First-principles data

According to hybrid DFT (HSE06), a random mixed crystal of SrZnAsxSb1−xF (x = 0.733) (P4/nmm) has a calculated band gap of 1.2 eV.
According to hybrid DFT (HSE06), a random mixed crystal of LaxY1−xVO3 (x = 0.125) (Pnma) has a calculated band gap of 2.4 eV.
At the hybrid DFT (HSE06) level, a random mixed crystal of SrxCa1−xV3O7 (x = 0.875) (Pnma) shows a calculated band gap of 3.7 eV.
At the hybrid DFT (HSE06) level, a random mixed crystal of (SbxBi1−x)2Se3 (x = 0.75) (Pnma) shows a calculated band gap of 1.4 eV.
According to hybrid DFT (HSE06), a random alloy of Zr0.925Si0.075O2 (P21/c) has a calculated band gap of 5.4 eV.
At the DFT (r2SCAN) level, TaMoN (P4/nmm) shows a calculated band gap of 0.0 eV.
At the hybrid DFT (HSE06) level, a random mixed crystal of MgTe1−xSex (x = 0.622) (F-43m) shows a calculated band gap of 3.0 eV.
According to DFT (r2SCAN), SmH2 (Fm-3m) (remark: 4f levels left out) has a calculated band gap of 0.0 eV.
According to hybrid DFT (HSE06), a random alloy of Ga0.969B0.031N (F-43m) has a calculated band gap of 3.1 eV.
According to hybrid DFT (HSE06), a random alloy of CuAl0.367Sc0.633O2 (R-3m) has a calculated band gap of 3.5 eV.
At the r²SCAN+rVV10 level, C7H9N2NaO6 (P-1) shows a calculated band gap of 1.4 eV.
According to hybrid DFT (HSE06), a random mixed crystal of (TaxSb1−x)2O5 (x = 0.25) (C2/c) has a calculated band gap of 3.0 eV.